formula & symmetry & system & method & remark & result \\
\hline
alpha-GaN & - & W dopant on a Ga site, defect charge +1, spin moment 2 μ$_{B}$, concentration 1·10²⁰ cm⁻³, neglecting scattering by free electrons and holes & HSE06 (partly with r2SCAN force constants) + T-matrix and Boltzmann transport & the same calculation in r2SCAN missed its lab check on dopants that give free carriers; the defect's scattering is probably a little low; leaves out scattering by the defect's spin or reorientation; from a small supercell, whose images affect the defect strongly & mean phonon-defect scattering rate at 1 THz (force-constant perturbation only) 0.082 ns⁻¹; mean phonon-defect scattering rate at 1.5 THz (force-constant perturbation only) 0.46 ns⁻¹; mean phonon-defect scattering rate at 2 THz (force-constant perturbation only) 1.7 ns⁻¹; mean phonon-defect scattering rate at 3 THz (force-constant perturbation only) 26 ns⁻¹; mean phonon-defect scattering rate at 4 THz (force-constant perturbation only) 52 ns⁻¹; mean phonon-defect scattering rate at 6 THz (force-constant perturbation only) 25 ns⁻¹ \\
monoclinic O$_{2}$Zr & P2$_{1}$/c & Ga dopant on a Zr site, charge state -1, free-carrier scattering neglected, defect concentration 1 × 10²⁰ cm⁻³ & HSE06 (partly with r2SCAN force constants) + T-matrix and Boltzmann transport & the same calculation in r2SCAN missed its lab check on dopants that give free carriers; the defect's scattering is probably a little low; the host's anharmonic force constants fit less well than usual & mean phonon-defect scattering rate at 1.5 THz (force-constant perturbation only) 2.5 ns⁻¹; mean phonon-defect scattering rate at 2 THz (force-constant perturbation only) 12 ns⁻¹; mean phonon-defect scattering rate at 4 THz (force-constant perturbation only) 98 ns⁻¹ \\
β-Ga2O3 & C2/m & K on Ga's site, octahedral Ga site, charge -2, no free-carrier scattering, 1e20 defects/cm³ & r2SCAN + T-matrix and Boltzmann transport & this method missed its lab check on dopants that give free carriers; the defect's scattering is probably a little low; the longest shear waves are probably too slow & mean phonon-defect scattering rate at 1 THz (force-constant perturbation only) 0.88 ns⁻¹ \\
diamond cubic Si & Fd-3m & interstitial Ta, charge +2, 3 unpaired electrons, no free-carrier scattering, 1e20 defects/cm³ & HSE06 (partly with r2SCAN force constants) + T-matrix and Boltzmann transport & the same calculation in r2SCAN missed its lab check on dopants that give free carriers; leaves out scattering by the defect's spin or reorientation & mean phonon-defect scattering rate at 1 THz (force-constant perturbation only) 0.020 ns⁻¹; mean phonon-defect scattering rate at 1.5 THz (force-constant perturbation only) 0.11 ns⁻¹; mean phonon-defect scattering rate at 2 THz (force-constant perturbation only) 0.44 ns⁻¹; mean phonon-defect scattering rate at 3 THz (force-constant perturbation only) 6.4 ns⁻¹; mean phonon-defect scattering rate at 4 THz (force-constant perturbation only) 87 ns⁻¹; mean phonon-defect scattering rate at 6 THz (force-constant perturbation only) 170 ns⁻¹ \\
diamond-cubic Ge & Fd$\bar{3}$m & Co at an interstitial site, defect charge +1, spin moment 2 μ$_{B}$, concentration 1·10²⁰ cm⁻³, neglecting scattering by free electrons and holes & PBEsol (partly with r2SCAN force constants) + T-matrix and Boltzmann transport & the same calculation in r2SCAN missed its lab check on dopants that give free carriers; leaves out scattering by the defect's spin or reorientation; the host's gap nearly or wholly closes in this functional; sensitive to a small gap between the defect's levels & mean phonon-defect scattering rate at 0.5 THz (force-constant perturbation only) 0.023 ns⁻¹; mean phonon-defect scattering rate at 1 THz (force-constant perturbation only) 0.43 ns⁻¹; mean phonon-defect scattering rate at 1.5 THz (force-constant perturbation only) 7.6 ns⁻¹; mean phonon-defect scattering rate at 2 THz (force-constant perturbation only) 53 ns⁻¹; mean phonon-defect scattering rate at 3 THz (force-constant perturbation only) 42 ns⁻¹; mean phonon-defect scattering rate at 4 THz (force-constant perturbation only) 12 ns⁻¹ \\
3C-CSi & - & Re dopant on a C site, net charge +1, 2 unpaired e⁻, Re relaxes away from the ideal site, 1E20 defects/cc, no scattering by free electrons or holes & r2SCAN + T-matrix and Boltzmann transport & this method missed its lab check on dopants that give free carriers; the defect's scattering is probably a little low; leaves out scattering by the defect's spin or reorientation & mean phonon-defect scattering rate at 2 THz (force-constant perturbation only) 0.17 ns⁻¹; mean phonon-defect scattering rate at 3 THz (force-constant perturbation only) 0.98 ns⁻¹; mean phonon-defect scattering rate at 4 THz (force-constant perturbation only) 3.8 ns⁻¹; mean phonon-defect scattering rate at 6 THz (force-constant perturbation only) 40 ns⁻¹; mean phonon-defect scattering rate at 8 THz (force-constant perturbation only) 190 ns⁻¹; mean phonon-defect scattering rate at 12 THz (force-constant perturbation only) 140 ns⁻¹ \\
rhombohedral GaInO$_{4}$Zn & R3m & Mg dopant on a Zn site, ordered model, charge q = 0, n$_{def}$ = 1×10²⁰ cm⁻³ & HSE06 (partly with r2SCAN force constants) + T-matrix and Boltzmann transport & the same calculation in r2SCAN missed its lab check; the real, disordered material conducts heat much less well & mean phonon-defect scattering rate at 1 THz (force-constant perturbation only) 0.0054 ns⁻¹; mean phonon-defect scattering rate at 1.5 THz (force-constant perturbation only) 0.046 ns⁻¹ \\
wurtzite OZn & - & B at an interstitial site, charge state +3, free-carrier scattering neglected, defect concentration 1 × 10²⁰ cm⁻³ & HSE06 (partly with r2SCAN force constants) + T-matrix and Boltzmann transport & the same calculation in r2SCAN missed its lab check on dopants that give free carriers; the defect's scattering is probably a little low; the longest shear waves are probably too slow; rough, as an atom is too loosely held to be harmonic & mean phonon-defect scattering rate at 0.5 THz (force-constant perturbation only) 0.47 ns⁻¹; mean phonon-defect scattering rate at 1 THz (force-constant perturbation only) 170 ns⁻¹ \\